ordered Ga0.8Al0.2As (I-4), +1.5% biaxial strain in the (001) plane by r²SCAN -> lattice parameter along the a axis 9.099 angstrom, cell parameter along the c axis 5.594 angstrom, ρ_calc 4.880 g/cm3, nearest-neighbor distance averaged over all atoms 2.467 angstrom, min. Al–1NN distance 2.467 angstrom, d_max from Al to its first coordination shell 2.467 angstrom